Calculated properties

Crystal & Case & Functional & Remark & Result \\
\hline
Nb in place of one Ti atom 1.8 Å below the Si-terminated C54-TiSi2(111) surface & axes a < b < c & rev-vdW-DF2 & the clean surface is partly reconstructed & height of the niobium atom over the uppermost atoms of the pristine surface -1.78 Å; Nb displacement from the ideal lattice site 0.03 Å; Nb–Si nearest-neighbour distance 2.62 Å; Nb–Ti nearest-neighbour distance 3.13 Å; Nb Bader charge 0.79 e; maximal displacement magnitude among host atoms 0.04 Å \\
Nb in place of one Al atom 2.8 Å below the Al-terminated RuAl(100) surface & - & rev-vdW-DF2 & - & height of the niobium atom over the uppermost atoms of the pristine surface -2.85 Å; Nb displacement from the ideal lattice site 0.04 Å; Nb–Ru nearest-neighbour distance 2.59 Å; Nb–Al nearest-neighbour distance 2.93 Å; Nb Bader charge 1.23 e; maximal displacement magnitude among host atoms 0.08 Å \\